Simulation summary

CoAg₈ [I4/mmm, tetragonal] by PBEsol+DMFT => largest paramagnetic-state d-shell local moment at long times 1.866 μB, largest unscreened (instantaneous) d-shell local moment 1.946 μB
Mg₂TiPN₄ [Fmm2, orthorhombic] by PBEsol+DMFT => largest paramagnetic-state d-shell local moment at long times 0.906 μB, largest unscreened (instantaneous) d-shell local moment 1.450 μB
La₂NiLiSn₄ [Amm2, orthorhombic], at the lattice parameters of La₂NiLiGe₄ by PBEsol+DMFT => largest paramagnetic-state d-shell local moment at long times 0.028 μB, largest unscreened (instantaneous) d-shell local moment 0.907 μB, quasiparticle mass enhancement 1/Z 1.047
CrMoPt₂Ni₁₂ [Cmmm, orthorhombic], +4.5% [001]/[010] shear strain by PBEsol+DMFT => largest paramagnetic-state d-shell local moment at long times 2.405 μB, largest unscreened (instantaneous) d-shell local moment 3.034 μB, quasiparticle mass enhancement 1/Z 2.321
Fe₇Pb [I4/mmm, tetragonal] by PBEsol+DMFT => largest paramagnetic-state d-shell local moment at long times 2.388 μB, largest unscreened (instantaneous) d-shell local moment 2.629 μB
Ni₂GeS₄ [Fd3̄m, cubic] by PBEsol+DMFT => largest paramagnetic-state d-shell local moment at long times 0.544 μB, largest unscreened (instantaneous) d-shell local moment 1.174 μB, quasiparticle mass enhancement 1/Z 2.002
Fe₄Pt₃Ni [Pmmm, orthorhombic], at the lattice parameters of Fe₄Co₃Ni by PBEsol+DMFT => largest paramagnetic-state d-shell local moment at long times 2.176 μB, largest unscreened (instantaneous) d-shell local moment 2.501 μB
LaMnO₃ [C2/m, monoclinic] by PBEsol+DMFT (remark: not the ground state) => largest paramagnetic-state d-shell local moment at long times 3.867 μB, largest unscreened (instantaneous) d-shell local moment 3.964 μB
MnCoB2 [Pmc21] by PBEsol+DMFT => largest paramagnetic-state d-shell local moment at long times 0.946 μB, largest unscreened (instantaneous) d-shell local moment 2.099 μB, quasiparticle mass enhancement 1/Z 1.867
Fe₆Al₂PN [C2/m, monoclinic] by PBEsol+DMFT => largest paramagnetic-state d-shell local moment at long times 1.705 μB, largest unscreened (instantaneous) d-shell local moment 2.326 μB, quasiparticle mass enhancement 1/Z 3.459
ordered WVS₀.₅Te₃.₅ [P3m1, trigonal], under biaxial strain of -2% in the (0001) plane by PBEsol+DMFT => largest paramagnetic-state d-shell local moment at long times 0.765 μB, largest unscreened (instantaneous) d-shell local moment 2.018 μB, quasiparticle mass enhancement 1/Z 1.678
Sr₂FeIr₄Ge₃ [P4̄m2, tetragonal], +1.5% strain along the [110] axis, no transverse cell relaxation by PBEsol+DMFT => largest paramagnetic-state d-shell local moment at long times 2.517 μB, largest unscreened (instantaneous) d-shell local moment 2.747 μB
Zr₄Pd₄In₂BiSb [I4̄, tetragonal] by PBEsol+DMFT => largest paramagnetic-state d-shell local moment at long times 0.000 μB, largest unscreened (instantaneous) d-shell local moment 0.801 μB
Co2CuIn2 [I4/mmm] by PBEsol+DMFT => largest paramagnetic-state d-shell local moment at long times 0.988 μB, largest unscreened (instantaneous) d-shell local moment 1.612 μB, quasiparticle mass enhancement 1/Z 3.073
Ta₃Nb₂CrC₆ [P3m1, trigonal], -4.5% strain along the [11̄00] axis, no transverse cell relaxation by PBEsol+DMFT => largest paramagnetic-state d-shell local moment at long times 1.100 μB, largest unscreened (instantaneous) d-shell local moment 2.125 μB, quasiparticle mass enhancement 1/Z 1.996
MnCo₂Ni₉ [P4/mmm, tetragonal] by PBEsol+DMFT => largest paramagnetic-state d-shell local moment at long times 3.509 μB, largest unscreened (instantaneous) d-shell local moment 3.676 μB
NbIr₂Co [P4/mmm, tetragonal] by PBEsol+DMFT => largest paramagnetic-state d-shell local moment at long times 0.163 μB, largest unscreened (instantaneous) d-shell local moment 1.696 μB, quasiparticle mass enhancement 1/Z 1.202
CoAuCuBi₃ [P3̄m1, trigonal], under biaxial strain of -2.4% in the (112̄0) plane by PBEsol+DMFT => largest paramagnetic-state d-shell local moment at long times 0.335 μB, largest unscreened (instantaneous) d-shell local moment 1.412 μB, quasiparticle mass enhancement 1/Z 1.353
Pb2CoTeO6 [R-3], +3.6% uniaxial strain along [0001], other dimensions held by PBEsol+DMFT => largest paramagnetic-state d-shell local moment at long times 2.869 μB, largest unscreened (instantaneous) d-shell local moment 2.894 μB
FeGaO₄ [P2₁/c, monoclinic] by PBEsol+DMFT (remark: not the ground state) => largest paramagnetic-state d-shell local moment at long times 2.848 μB, largest unscreened (instantaneous) d-shell local moment 3.116 μB
TaW₂Ru [Fm3̄m, cubic], at the lattice parameters of TaW₂Ag by PBEsol+DMFT => largest paramagnetic-state d-shell local moment at long times 0.163 μB, largest unscreened (instantaneous) d-shell local moment 1.587 μB, quasiparticle mass enhancement 1/Z 1.072
Zr₃Fe₂Ni [I4/mmm, tetragonal] by PBEsol+DMFT => largest paramagnetic-state d-shell local moment at long times 0.337 μB, largest unscreened (instantaneous) d-shell local moment 1.732 μB, quasiparticle mass enhancement 1/Z 1.335
Ru₅Co [Cmmm, orthorhombic] by PBEsol+DMFT => largest paramagnetic-state d-shell local moment at long times 0.276 μB, largest unscreened (instantaneous) d-shell local moment 1.584 μB, quasiparticle mass enhancement 1/Z 1.301
FeCo₂Pt₅ [Imma, orthorhombic] by PBEsol+DMFT => largest paramagnetic-state d-shell local moment at long times 2.807 μB, largest unscreened (instantaneous) d-shell local moment 2.971 μB